Computed values

r²SCAN gives interstitial O near the interface of amorphous Al2O3 on amorphous In3GaZn2O8 (2.8 Å into the amorphous In3GaZn2O8 from interface 1, bonded to 1 In + 1 O + 1 Zn at charge +2, bonded to 1 Al + 2 In + 1 Zn at charge -2, Fermi level at the VBM of amorphous In3GaZn2O8, against O2 molecules) (remark: one site in one model; not converged with the cell's size; not checked against measurements) an E<sub>form</sub>(q = 0) of 0.72 eV.
optB88-vdW//rev-vdW-DF2 gives Hf(NH2)Br2 adsorbed on Hf/N-terminated HfN(100) (remark: the same calculation in rev-vdW-DF2 missed its lab check) a formation energy relative to Hf(s), HBr(g), NH<sub>3</sub>(g) and H<sub>2</sub>(g) of -6.31 eV.
HISS predicts that interstitial O near the HfO<sub>2</sub>/GaN(0001) interface (3.3 Å into the GaN from interface 1, the Ga face, (0001), of GaN against HfO2, bonded to 4 Ga at charge +2, bonded to 2 Ga + 1 N at charge 0, Fermi level at the VBM of GaN, against O2 molecules) (remark: one site in one model; includes a wider rearrangement of the stack; the defect moves or rebonds away from this site; not checked against measurements) has an E<sub>form</sub>(q = +2) of -2.07 eV and an E<sub>form</sub>(q = +1) of -0.30 eV.
HSE06 predicts that oxygen interstitial close to the amorphous HfO<sub>2</sub>/amorphous InGaZn<sub>4</sub>O<sub>7</sub> interface (1.6 Å into the amorphous HfO2 from interface 2, bonded to 1 O at charge +2, bonded to 1 Hf + 1 In + 2 Zn at charge -2, Fermi level at the VBM of amorphous InGaZn4O7, against O2 molecules) (remark: one site in one model; not checked against measurements) has an E<sub>form</sub>(q = 0) of 0.97 eV.
HSE06 gives an O vacancy near the interface of monoclinic-phase ZrO<sub>2</sub>(001) on an amorphous SiO<sub>2</sub> layer (5.9 Å into the monoclinic ZrO2 from interface 2, at a site bonded to 3 Zr, Fermi level at the VBM of monoclinic ZrO2, against O2 molecules) (remark: one site in one model; not checked against measurements) an E<sub>form</sub>(q = +2) of -1.72 eV, an E<sub>form</sub>(q = +1) of 2.06 eV, an E<sub>form</sub>(q = 0) of 6.22 eV, an E<sub>form</sub>(q = -1) of 11.28 eV and an E<sub>form</sub>(q = -2) of 16.49 eV.
r2SCAN+rVV10//rev-vdW-DF2 predicts that atomic Al adsorbed on Al/Rh-terminated RhAl(110) precovered with 5.9 Al(CH3) per nm² (1.01 nm² cell) (remark: the same calculation in rev-vdW-DF2 missed its lab check on clean surfaces) has a formation energy with respect to Al(s) of 0.51 eV and a change in E<sub>ads</sub> with respect to the pristine surface (positive = less strongly bound) of 1.07 eV.
rev-vdW-DF2 predicts that SiH3 adsorbed on Si-terminated NbSi2(10-12) precovered with 6.5 Br per nm² (1.53 nm² cell) (remark: this method missed its lab check on clean surfaces; the surface itself rearranges) has a reaction energy of formation from gaseous SiH<sub>4</sub> and gaseous H<sub>2</sub> of -0.26 eV and a change in E<sub>ads</sub> with respect to the pristine surface (positive = less strongly bound) of 0.65 eV.
r²SCAN gives interstitial H near the Al<sub>2</sub>O<sub>3</sub>/InAs(001) interface, the InAs being In-terminated (1.0 Å into the InAs from interface 2, the lower cation-terminated (001) face of InAs against Al2O3, bonded to 1 O at charge +1, bonded to 1 In at charge -1, Fermi level at the VBM of InAs, against H2 molecules) (remark: one site in one model; not converged with the cell's size; not checked against measurements) an E<sub>form</sub>(q = +1) of -1.04 eV.
rev-vdW-DF2 predicts that CH<sub>2</sub>C(O)CCO* on O-precovered Ir(211), 3.7 O nm⁻² (1.09 nm² surface supercell) (remark: this method missed its lab check on clean surfaces) has a formation energy relative to CH<sub>4</sub>(g), H<sub>2</sub>O(g) and H<sub>2</sub>(g) of 5.46 eV and a change in E<sub>ads</sub> with respect to the pristine surface (positive = less strongly bound) of 0.99 eV.
HSE06 predicts that an interstitial O<sub>2</sub> molecule in a-InZnO with In:Zn = 1:2 (at a site beside a void where it rests at charge 0 as a triplet O2 molecule, with O bonded to Zn at 2.25 Å, Zn at 2.41 Å, and O bonded to no metal, Fermi level at the conduction band minimum, against O2 gas) (remark: a learned potential made the glass; not checked against measurements, and a related check on crystals missed; without dispersion; one site in one model; includes a lasting rearrangement of the glass) has an E<sub>form</sub>, charge state -1 of 0.88 eV.
HSE06 predicts that an O vacancy near an interface of the Al<sub>2</sub>O<sub>3</sub>/SiO<sub>2</sub>/Si(001) stack (1.4 Å into the amorphous SiO2 from interface 4, the lower (001) face of Si against SiO2, at a site bonded to 2 Si, Fermi level at the VBM of Si, against O2 molecules) (remark: one site in one model; not checked against measurements) has an E<sub>form</sub>(q = +1) of 6.42 eV, an E<sub>form</sub>(q = 0) of 5.87 eV and an E<sub>form</sub>(q = -1) of 7.38 eV.
HSE06 gives interstitial O in amorphous In-Zn oxide (In:Zn = 1:3) (at a site where it rests at charge 0 as a peroxide ion, with O bonded to Zn at 1.94 Å, Zn at 2.08 Å, Zn at 2.15 Å, and O bonded to Zn at 1.99 Å, Zn at 2.14 Å, Zn at 2.29 Å, Fermi level at the conduction band minimum, against ½O2) (remark: a learned potential made the glass; not checked against measurements, and a related check on crystals missed; one site in one model; includes a lasting rearrangement of the glass) an E<sub>form</sub>, charge state -2 of -0.29 eV.
RPBE//rev-vdW-DF2 gives CH3N(CH)CHC(CH2)O adsorbed on Ni/Si-terminated NiSi(010) (axes b < a < c) (remark: the same calculation in rev-vdW-DF2 missed its lab check) a formation energy (gas-phase reference states: CH<sub>4</sub>, NH<sub>3</sub>, H<sub>2</sub>O, H<sub>2</sub>) of 6.56 eV.
r2SCAN+rVV10//rev-vdW-DF2 predicts that Si-terminated IrSi(011) (axes b < a < c) with 8.3 I per nm² preadsorbed plus adsorbed atomic H (1.57 nm² surface supercell) (remark: the same calculation in rev-vdW-DF2 missed its lab check on clean surfaces) has a formation energy E<sub>f</sub> with respect to gaseous H<sub>2</sub> of -0.64 eV and a change in E<sub>ads</sub> with respect to the pristine surface (positive = less strongly bound) of -0.11 eV.
r²SCAN predicts that P vacancy (V_P) near the heterojunction of pseudomorphic In<sub>0.5</sub>Ga<sub>0.5</sub>P with GaAs(001) (3.5 Å into the In0.5Ga0.5P from interface 1, at a site bonded to 2 Ga + 2 In, Fermi level at the VBM of GaAs, against black P) (remark: one site in one model; includes a wider rearrangement of the stack; not converged with the cell's size; not checked against measurements) has an E<sub>form</sub>(q = -3) of 5.66 eV.
RPBE//rev-vdW-DF2 gives CHNH<sub>2</sub> on Al/Ru-terminated RuAl(110) (remark: the same calculation in rev-vdW-DF2 missed its lab check) a formation energy relative to CH<sub>4</sub>(g), NH<sub>3</sub>(g) and H<sub>2</sub>(g) of 1.49 eV.
r2SCAN+rVV10//rev-vdW-DF2 predicts that CH<sub>3</sub>CH(CH)N on Co/Si-terminated CoSi<sub>2</sub>(110) (remark: the same calculation in rev-vdW-DF2 missed its lab check) has a formation energy relative to CH<sub>4</sub>(g), NH<sub>3</sub>(g) and H<sub>2</sub>(g) of 2.24 eV.
optB88-vdW//rev-vdW-DF2 predicts that Zr(CH3CH(CH2)CH3)CpCl2 adsorbed on Al-terminated D023-ZrAl3(110) (remark: the same calculation in rev-vdW-DF2 missed its lab check) has a formation energy relative to Zr(s), CH<sub>4</sub>(g), HCl(g) and H<sub>2</sub>(g) of 2.64 eV.
optB88-vdW//rev-vdW-DF2 predicts that CH<sub>2</sub>C(CH<sub>2</sub>)NH on η2-CuAl(001), Al/Cu termination, axes chosen so that b < c < a (remark: the same calculation in rev-vdW-DF2 missed its lab check) has a formation energy relative to CH<sub>4</sub>(g), NH<sub>3</sub>(g) and H<sub>2</sub>(g) of 1.39 eV.
r2SCAN+rVV10//rev-vdW-DF2 predicts that CH2C(O)CHCO adsorbed on Rh(100) (remark: the same calculation in rev-vdW-DF2 missed its lab check) has a formation energy relative to CH<sub>4</sub>(g), H<sub>2</sub>O(g) and H<sub>2</sub>(g) of 3.68 eV.
HSE06 predicts that H interstitial near the interface of SiO<sub>2</sub> on Si(001) at +1.5% biaxial strain (5.5 Å into a-SiO<sub>2</sub> from interface 1, 1 O neighbours at q = +1, 1 Si neighbours at q = -1, E<sub>F</sub> = E<sub>VBM</sub>(Si), vs. H<sub>2</sub> molecules) (remark: one site in one model; its depth differs with its charge; not checked against measurements) has an E<sub>form</sub>(q = -1) of 2.51 eV.
rev-vdW-DF2 gives atomic Si adsorbed on Si-terminated Mo3Si(110) precovered with 17.7 F per nm² (1.35 nm² surface supercell) (remark: this method missed its lab check on clean surfaces; the surface itself rearranges; the layer rearranges into a higher form than its reference, and a lower one may exist; an adsorbed state may be short-lived) a reaction energy of formation from gaseous SiH<sub>4</sub> and gaseous H<sub>2</sub> of 2.67 eV and a change in E<sub>ads</sub> with respect to the pristine surface (positive = less strongly bound) of 3.25 eV.
r²SCAN predicts that the V_O+H complex in a-InSiO with In:Si = 14:1 (site average, E<sub>F</sub> at the conduction-band edge, referenced to ½O<sub>2</sub> and ½H<sub>2</sub>) (remark: a learned potential made the glass; not checked against measurements; some of its traps are shallow in r2SCAN, and may ionise in a larger cell; at some sites another trap is over 1 eV lower) has an E<sub>form</sub>, charge state -1 of 5.30 eV.
r²SCAN gives interstitial H near the Al<sub>2</sub>SiO<sub>5</sub>/GaN(0001) interface (1.8 Angstrom into the amorphous Al<sub>2</sub>SiO<sub>5</sub> layer from interface 1, the Ga-face (0001) GaN/Al<sub>2</sub>SiO<sub>5</sub> interface, +1 state bonded to 1 O, -1 state bonded to 1 Si, Fermi level at the top of the GaN valence band, against H<sub>2</sub> molecules) (remark: one site in one model; the H stays a proton, with its electrons on the stack's own atoms; not checked against measurements) an E<sub>form</sub>(q = 0) of 1.94 eV.